First-principles data

Crystal & Space group & Case & measured & Method & Remark & Result \\
\hline
monoclinic FrAg2CuSe2 & C2/m & neutral antisite silver on the copper sublattice (Ag_Cu), 24 atoms/cell & - & HISS & - & calculated widest band gap in the vicinity of the Fermi level 3.046 eV; calculated electronic gap between occupied and empty levels 3.046 eV \\
tetragonal ScPdAuAg & I-4m2 & neutral antisite gold on the scandium sublattice (Au_Sc), 32 atoms/cell & - & r²SCAN & - & average DOS within approximately ±0.4 eV of the Fermi level 0.406 states/eV per atom \\
tetragonal SrLaSi4 & I-4m2 & - & - & GGA-PBEsol & - & minimum optical phonon frequency ω_min at the Γ point (imaginary modes negative) 119.9 cm^-1 \\
trigonal AgInP2Se6 & P-31c & two-dimensional structure, layer number N = 1 & - & r2SCAN+D3(BJ) & - & cleaving energy 0.30 J/m² \\
Cs2IrClBr5 & I4mm & Sb substituting for Ir, 1 in 4 & - & r²SCAN & - & unit-cell parameter a 7.538 Å; c 10.89 Å; mean dopant–neighbour distance over the 6 closest atoms 2.568 Å; ΔV/V (per-atom volumes) 1.504 % \\
Sr3Sc4O9 & R3 & Cd substituting for Sc (site 2 of 4), 1 in 8 & - & r²SCAN & - & net spin magnetic moment per cell 1 μB; maximum local spin moment 0.170 μB \\
TiCuAl & P-6m2 & - & - & LDA & - & average DOS within approximately ±0.4 eV of the Fermi level 0.785 states/eV per atom \\
tetragonal BaMgBiF & P4/nmm & - & - & TM & - & effective mass of electrons 0.32 m₀ \\
cubic Mg6In2N (111) surface & Fm-3m & 10.2 Å thick film & - & HSEsol & - & average DOS within approximately ±0.2 eV of the Fermi level 0.378 states/eV per atom \\
orthorhombic Al5N3O3 & Pmm2 & neutral oxygen self-interstitial (O_i), 44 atoms/cell & - & DD-r2SCANH & - & calculated widest band gap in the vicinity of the Fermi level 6.546 eV; calculated electronic gap between occupied and empty levels 6.546 eV \\
Y3RhZn2 & P4/mmm & - & - & LDA & - & average DOS within approximately ±0.4 eV of the Fermi level 0.731 states/eV per atom \\
Pd3Au8 & C2/m & Hg substituting for Au (site 3 of 4), 1 in 24 & - & mBEEF & doubtful: it includes the strain energy of another functional's geometry & ΔE_sub 0.04 eV \\
monoclinic MgCoGa2 & P2_1/c & - & - & LDA & - & calculated electronic band gap 0.00 eV \\
orthorhombic BaTiO3 & Amm2 & sulfur incorporated on the oxygen sublattice (S_O) (next to 2 Ti), substituted fraction x = 1/24 & undoped BaTiO3 (tetragonal, P4mm): band gap = 3.26 eV (298 K) & DD-r2SCANH & - & calculated widest band gap in the vicinity of the Fermi level 4.006 eV; calculated electronic gap between occupied and empty levels 4.006 eV \\
K2NiF4-type Ca2SiO4 & - & ruthenium incorporated on the calcium sublattice (Ru_Ca), substituted fraction x = 1/10 & - & PET-OMat-S (machine-learned potential) & - & ΔE_sub 8.47 eV \\
orthorhombic ordered MgPd5Al1.5Ga0.5 & Amm2 & - & - & SG4 & - & mean atomic volume 14.5 A^3/atom \\